First-principles data

Q: What does r²SCAN molecular dynamics give for the recoil ejection of NH3 from the surface of NH2- and NH-bearing amorphous Si3N4 in reconstructed form, with HF added at 5.2 per nm² (centre-of-mass kick of 0.5899 eV on NH3 away from the surface along its normal, not covalently bonded, N lying 2.21 Å below the highest atom, 1.16 nm² cell, 0 K, single run) (remark: may be off, as the trajectory didn't conserve energy well; a learned potential made the glass)?
A: The peak restoring force F_max on NH3 is 0.23 eV/Å, the outward normal displacement Δz of NH3 at the force maximum is 0.85 Å, the angle between the NH3 velocity and the surface normal at the moment of escape is 24 deg, the in-plane centre-of-mass kinetic energy of the NH3 group as it comes free is 0.04 eV, the KE_rot + KE_vib of NH3 as it clears the surface is 0.04 eV and the kinetic energy E_k of the slab as the NH3 comes free of the surface is 0.02 eV.